crystalline AlW on amorphous ZrO2 / DFT (r2SCAN) (remark: a learned potential made the glass; this method failed its lab check) / WF_eff 3.733 eV
crystalline Ta3ZrN4 on amorphous Al2O3 with 2 O/nm² between them / DFT (r2SCAN) (remark: a learned potential made the glass; this method failed its lab check) / WF_eff 5.397 eV
Ni$_{3}$W deposited on a-ZrO$_{2}$ / DFT (r2SCAN) (remark: a learned potential made the glass; this method failed a lab check: effective work function on HfO₂) / WF_eff 4.337 eV
crystalline NiPt on amorphous HfO2 with 7 O/nm² between them / DFT (r2SCAN) (remark: a learned potential made the glass; this method failed its lab check) / WF_eff 6.000 eV
crystalline Mo on amorphous Al2O3 / DFT (r2SCAN) (remark: a learned potential made the glass; this method failed its lab check) / WF_eff 4.334 eV
crystalline Ti$_{3}$VC$_{4}$ deposited on a-ZrO$_{2}$ / DFT (r2SCAN) (remark: a learned potential made the glass; this method failed its lab check) / WF_eff 4.576 eV
V3Ta on amorphous Al2O3 / DFT (r2SCAN) (remark: a learned potential made the glass; this method failed a lab check: effective work function on HfO₂) / WF_eff 3.794 eV
largely disordered LuZn deposited on a-Al$_{2}$O$_{3}$ / DFT (r2SCAN) (remark: a learned potential made the glass; this method failed its lab check) / WF_eff 3.479 eV